Calculated properties

When a P31c Si$_{3}$N$_{4}$(10-10)/Cmc2$_{1}$ Zn$_{2}$PN$_{3}$(100) junction is calculated with r2SCAN+rVV10, the ideal work of separation (W$_{sep}$) is 2.81 J/m^2, the shortest interfacial contact distance is 1.66 Å and the interface dipole (ID) is 0.572 eV.
When Pa-3 SrN$_{2}$O$_{6}$(111)/P4$_{2}$/mnm ZnF$_{2}$(101) is calculated with r2SCAN+rVV10 with HSE06 band edges, the valence band offset E$_{v}$(SrN$_{2}$O$_{6}$) − E$_{v}$(ZnF$_{2}$) is 0.744 eV and the conduction band offset E$_{c}$(SrN$_{2}$O$_{6}$) − E$_{c}$(ZnF$_{2}$) is 0.372 eV.
When Fd-3m PrPt2(111) on P4mm PbTiO3(100) is calculated with r2SCAN+rVV10, the shortest interfacial contact distance is 2.45 Å and the interface dipole (ID) is -0.350 eV.
We ran r2SCAN+rVV10 on R-3m PdCoO2(01-12) on Cmc21 Rb2Se3(110) and found that its shortest interfacial contact distance is 2.40 Å and its interface dipole (ID) is 1.46 eV.
We ran r2SCAN+rVV10 on a Fm-3m LiI(100)/Fm-3m PbS(100) junction, coincidence cell 2 and found that its ideal work of separation (W$_{sep}$) is 0.294 J/m^2, its shortest interfacial contact distance is 2.52 Å and its interface dipole (ID) is 0.138 eV.
We ran r2SCAN+rVV10 on In$_{3}$AsP$_{2}$ in Cc, #9 and found that its incompressibility is 67 GPa.
We ran r2SCAN+rVV10 on an Im-3m W(110)/P2/c GdTaO$_{4}$(001) junction, coincidence cell 4 (remark: this method failed a lab check: work of separation) and found that its ideal work of separation (W$_{sep}$) is 2.06 J/m^2.
We ran r2SCAN+rVV10 on a P6$_{3}$/mmc RhTe(10-11)/Pc Ag$_{2}$ZnSiS$_{4}$(010) junction (remark: this method failed a lab check: work of separation) and found that its ideal work of separation (W$_{sep}$) is 1.21 J/m^2.
We ran HSE06 with spin–orbit coupling on GaN/In$_{0.125}$Al$_{0.125}$Ga$_{0.75}$N on a (10−10) GaN substrate and found that its conduction band offset E$_{c}$(In$_{0.125}$Al$_{0.125}$Ga$_{0.75}$N) − E$_{c}$(GaN) is -0.188 eV, its theoretical bandgap of GaN is 3.22 eV and its theoretical bandgap of In$_{0.125}$Al$_{0.125}$Ga$_{0.75}$N is 2.96 eV.
We ran r2SCAN+rVV10 on Fm-3m PbSe(111) on P63/mmc WSe2(0001) and found that its ideal work of separation (W$_{sep}$) is 0.260 J/m^2, its shortest interfacial contact distance is 3.38 Å and its interface dipole (ID) is -0.0189 eV.
When a P4$_{2}$/mnm GeO$_{2}$(100)/F-43m LiZnN(110) junction is calculated with r2SCAN+rVV10, the ideal work of separation (W$_{sep}$) is 0.709 J/m^2, the shortest interfacial contact distance is 1.83 Å and the interface dipole (ID) is 1.82 eV.
We ran r2SCAN+rVV10 on a F-43m InSb(100)/P4/nmm ThOS(001) junction and found that its ideal work of separation (W$_{sep}$) is 0.345 J/m^2, its shortest interfacial contact distance is 2.85 Å and its interface dipole (ID) is -0.553 eV.
When P4/mmm TiAlN2(001) [rock salt (100)] on F-43m CdS(100) is calculated with r2SCAN+rVV10 (remark: this method failed a lab check: work of separation), the ideal work of separation (W$_{sep}$) is 1.20 J/m^2.
When Pm-3m PrCd(100) on I-42d ZnSnAs2(100) is calculated with r2SCAN+rVV10 with HSE06 band edges (remark: this method failed a lab check: a barrier's change between two metals on one substrate; 4f levels left out), the electron barrier height is 0.0895 eV and the hole barrier height is 0.554 eV.
When F-43m LiAlGe(110) on F-43m InAs(110) is calculated with r2SCAN+rVV10, the ideal work of separation (W$_{sep}$) is 1.66 J/m^2, the shortest interfacial contact distance is 2.51 Å and the interface dipole (ID) is -0.432 eV.
When Fm-3m Ag(110)/Cmcm CaPtO$_{3}$(110) is calculated with r2SCAN+rVV10 with HSE06 band edges (remark: this method failed a lab check: a barrier's change between two metals on one substrate), the electron barrier height is 2.17 eV and the hole barrier height is 0.938 eV.
We ran r2SCAN+rVV10 with HSE06 band edges on Co(0001) on Ta2O5(111) (B-type pentoxide structure) and found that its electron barrier height is 1.15 eV.
When Fm-3m Ca(111)/Pnma SrCaSn(101) is calculated with r2SCAN+rVV10 with HSE06 band edges (remark: this method failed a lab check: a barrier's change between two metals on one substrate), the electron barrier height is 0.0483 eV and the hole barrier height is 0.571 eV.
When a Fm-3m Au(100)/Pm-3m CsPbCl$_{3}$(100) junction is calculated with r2SCAN+rVV10, the shortest interfacial contact distance is 2.85 Å and the interface dipole (ID) is 0.576 eV.
We ran r2SCAN meta-GGA on Th3Ge2 in P4/mbm and found that its shear modulus is 47 GPa and its elastic modulus (E) is 120 GPa.
When a Cmcm BaZnOS(010)/R-3c AlF$_{3}$(11-20) junction is calculated with r2SCAN+rVV10, the ideal work of separation (W$_{sep}$) is 0.685 J/m^2, the shortest interfacial contact distance is 2.48 Å and the interface dipole (ID) is -1.23 eV.
We ran HSE06 hybrid DFT on orthorhombic La$_{2}$TiO$_{5}$ and found that its theoretical direct gap E$_{g}$^dir is 5.26 eV.
We ran r2SCAN meta-GGA on Bi in Cu at 700 K and found that its Gibbs free energy of grain boundary segregation is -1.03 eV, its segregation energy at the most favorable site is -1.52 eV and its solute-induced volume change ΔV per solute atom is 16.3 Å³.
We ran r2SCAN+rVV10 with HSE06 band edges on Fm-3m Pt(110)/Ia-3 La$_{2}$O$_{3}$(110) (remark: this method failed a lab check: a barrier's change between two metals on one substrate) and found that its electron barrier height is 2.19 eV and its hole barrier height is 2.72 eV.
When P63/mmc InSe(0001) on C2/c SrSiO3(11-1) is calculated with r2SCAN+rVV10, the ideal work of separation (W$_{sep}$) is 0.259 J/m^2, the shortest interfacial contact distance is 2.23 Å and the interface dipole (ID) is 0.273 eV.
We ran r2SCAN+rVV10 with HSE06 band edges on monolayer MoTe$_{2}$ stacked on monolayer WS$_{2}$ (remark: this method failed a lab check: barrier for holes) and found that its valence band offset E$_{v}$(WS$_{2}$) − E$_{v}$(MoTe$_{2}$) is -0.747 eV.
We ran r2SCAN meta-GGA on the (201) surface plane of Cu$_{4}$Al in P2$_{1}$3, #198 and found that its WF is 4.48 eV.
When a P6$_{3}$/mmc Er(0001)/Fm-3m HfO$_{2}$(111) junction is calculated with r2SCAN+rVV10 (remark: this method failed a lab check: work of separation), the ideal work of separation (W$_{sep}$) is 2.15 J/m^2.
When Pa-3 PtP$_{2}$(100)/Im-3 IrP$_{3}$(100) is calculated with r2SCAN+rVV10 with HSE06 band edges, the valence band offset E$_{v}$(PtP$_{2}$) − E$_{v}$(IrP$_{3}$) is -1.16 eV and the conduction band offset E$_{c}$(PtP$_{2}$) − E$_{c}$(IrP$_{3}$) is -0.101 eV.
We ran r2SCAN+rVV10 on a P2$_{1}$/c XeF$_{3}$(10-1)/F-43m InP(111)B junction and found that its shortest interfacial contact distance is 1.60 Å.
We ran r2SCAN+rVV10 on monolayer ZrNI stacked on monolayer Sb$_{2}$Te$_{3}$ and found that its binding energy E$_{b}$ is 14.5 meV/Å², its interlayer distance d is 3.74 Å and its interfacial dipole shift is -0.0799 eV.
We ran r2SCAN+rVV10 with HSE06 band edges on P-3m1 Er$_{2}$O$_{2}$Se(01-11)/I4/mcm CsN$_{3}$(112) (remark: 4f levels left out) and found that its valence band offset E$_{v}$(Er$_{2}$O$_{2}$Se) − E$_{v}$(CsN$_{3}$) is 2.04 eV and its conduction band offset E$_{c}$(Er$_{2}$O$_{2}$Se) − E$_{c}$(CsN$_{3}$) is -0.393 eV.